Task: estimate the SG4 result for a neutral vacant calcium site (VCa) in Ca2Y3S6 in C2/m (33-atom cell).
Answer: density of states within about 0.4 eV of the Fermi level 0.162 states/eV per atom

Task: estimate the HISS result for a free-standing 2D crystal of Ta2BSe2 in R-3m (3 layers).
Answer: density of states within about 0.2 eV of the Fermi level 0.234 states/eV per atom

Task: estimate the PBEsol result for a neutral Hf vacancy in Hf3Zr3IrSb2 in P31m (27-atom cell).
Answer: density of states within about 0.4 eV of the Fermi level 0.759 states/eV per atom

Task: estimate the OFR2 result for Pd3Nb6S16Br2 in P1 (far pair) (remark: doubtful: it includes the strain energy of another functional's geometry).
Answer: interaction energy of the pair (negative for attraction) -0.192 eV

Task: estimate the PBEsol result for the RbCl2(100) surface in I4/mmm (6.7 Å film).
Answer: computed band gap 1.10 eV

Q: What does PBEsol give for Li substituting for In in thortveitite-type In2Ge2O7 in C2/m (1 in 6)?
A: The computed widest gap near the Fermi level is 1.917 eV and the computed gap between filled and empty levels is 0.000 eV.
Experimentally, undoped In2Ge2O7 (C2/m) has a band gap of 4.43 eV.

Q: What does PBEsol give for substitutional palladium on the ruthenium site (Pd_Ru) in VMnRuZn in F-43m (1 in 8) (remark: doubtful)?
A: The lattice constant a is 5.875 Å, the mean distance from the doped site to its 8 nearest neighbours is 2.597 Å and the change in volume per atom is 0.282 %.

Q: What does PBEsol give for Sc6As4TeS in C2/m?
A: The longitudinal speed of sound in a polycrystal is 5.790 km/s, the transverse speed of sound in a polycrystal is 3.423 km/s and the elastic Debye temperature is 415.4 K.

Task: estimate the HSEsol result for a neutral O vacancy (next to 1 Sn) in La6SnO12 in R-3 (38-atom cell).
Answer: density of states within about 0.4 eV of the Fermi level 0.713 states/eV per atom

Q: What does PBEsol give for Te substituting for S (site 1 of 2) in Sc4S3 in Cmmm (1 in 12)?
A: The substitution energy is 2.42 eV.

Q: What does PBEsol+DMFT give for ZrNbTe4 in P-3m1?
A: The largest lasting moment of a d shell in the paramagnet is 0.279 μB and the largest instantaneous moment of a d shell is 1.792 μB.

Q: What does r2SCAN give for the Co4PdNi(110) surface in Amm2 (6.4 Å film)?
A: The computed band gap is 0.00 eV.